Calculated properties

crystal & space group & system & functional & remark & dopant acceptor level above the valence-band top [eV] & defect's deepest level, from the nearer band edge [eV] \\
\hline
Bi4Sb3Br21 & R-3 & Pb on Bi's site & r²SCAN+rVV10, against HSE06's band edges & - & 0.87 & 0.87 \\
Ba2SiS4 & Pnma & K on Ba's site & r²SCAN+rVV10, against HSE06's band edges & - & 0.73 & 0.73 \\
CsDyZnSe3 & Cmcm & As on Se's site & r²SCAN, against HSE06's band edges & 4f levels left out & 0.93 & 0.93 \\
LiCu$_2$TaSe$_4$ & P-42m, no. 111 & substitutional hafnium on the tantalum site ($\mathrm{Hf_{Ta}}$) & r²SCAN, against HSE06's band edges & - & 0.15 & 0.15 \\
HgZn$_7$S$_8$ & P3m1, no. 156 & substitutional phosphorus on the sulfur site ($\mathrm{P_{S}}$) & r²SCAN+rVV10, against HSE06's band edges & - & 0.69 & 0.69 \\
Ag2Au3Sc5O10 & C2/m & N on O's site & r²SCAN, against HSE06's band edges & - & 0.62 & 0.62 \\
B$_5$As$_3$S$_3$ & Pna2$_1$, no. 33 & substitutional germanium on the arsenic site ($\mathrm{Ge_{As}}$) & r²SCAN+rVV10, against HSE06's band edges & - & 0.45 & 0.45 \\
Cs$_6$CaV$_2$O$_8$Te & P-3m1, no. 164 & substitutional nitrogen on the oxygen site ($\mathrm{N_{O}}$) & r²SCAN, against HSE06's band edges & - & 0.87 & 0.87 \\
KLiMgTe$_2$ & P2$_1$/c, no. 14 & substitutional sodium on the magnesium site ($\mathrm{Na_{Mg}}$) & r²SCAN, against HSE06's band edges & - & 0.69 & 0.69 \\
Ag$_3$S$_2$O$_7$ & P-1, no. 2 & substitutional nitrogen on the oxygen site ($\mathrm{N_{O}}$) & r²SCAN, against HSE06's band edges & - & 1.65 & 1.65 \\
KBa$_7$V$_4$O$_{16}$TeI & P1, no. 1 & substitutional nitrogen on the oxygen site ($\mathrm{N_{O}}$) & r²SCAN, against HSE06's band edges & - & 1.21 & 1.21 \\
Ca$_3$MgCdO$_5$ & I4mm, no. 107 & substitutional sodium on the calcium site ($\mathrm{Na_{Ca}}$) & r²SCAN, against HSE06's band edges & - & 0.79 & 0.79 \\
Si$_4$CS$_6$ & F-43m, no. 216 & substitutional boron on the carbon site ($\mathrm{B_{C}}$) & r²SCAN+rVV10, against HSE06's band edges & - & 0.13 & 0.13 \\
MgZnBeTe$_3$ & P3$_1$, no. 144 & substitutional lithium on the beryllium site ($\mathrm{Li_{Be}}$) & r²SCAN+rVV10, against HSE06's band edges & - & 0.33 & 0.33 \\
MgZnGeSeBrCl3 & P3m1 & S on Cl's site & r²SCAN+rVV10, against HSE06's band edges & - & 0.32 & 0.32 \\
Zn4SeS3 & P3m1 & P on S's site & r²SCAN+rVV10, against HSE06's band edges & - & 0.44 & 0.44 \\
Cu3TaSe2S2 & Cmm2 & Hf on Ta's site & r²SCAN, against HSE06's band edges & - & 0.08 & 0.08 \\
LiScS$_2$ & Pmmn, no. 59 & substitutional phosphorus on the sulfur site ($\mathrm{P_{S}}$) & r²SCAN+rVV10, against HSE06's band edges & - & 0.66 & 0.66 \\
Mg7GeSe2S6 & Fm-3m & P on S's site & r²SCAN+rVV10, against HSE06's band edges & - & 0.69 & 0.69 \\
Nd$_2$O$_2$Te (neodymium oxytelluride) & I4/mmm, no. 139 & substitutional calcium on the neodymium site ($\mathrm{Ca_{Nd}}$) & a hydrogen-like model (on r²SCAN's band mass) & a hydrogen-like estimate; 4f levels left out & 0.02 & 0.02 \\
MgAu$_2$HfO$_4$ & P2/m, no. 10 & substitutional nitrogen on the oxygen site ($\mathrm{N_{O}}$) & a hydrogen-like model (on r²SCAN's band mass) & a hydrogen-like estimate & 0.03 & 0.03 \\
Sr3GeS4 & Pmn21 & P on S's site & r²SCAN, against HSE06's band edges & - & 0.86 & 0.86 \\
BiNbO4 & P2/c & Zr on Nb's site & a hydrogen-like model (on r²SCAN's band mass) & a hydrogen-like estimate & 0.00 & 0.00 \\
Ca$_4$CdO$_5$ & I4/m, no. 87 & substitutional sodium on the calcium site ($\mathrm{Na_{Ca}}$) & r²SCAN, against HSE06's band edges & - & 0.63 & 0.63 \\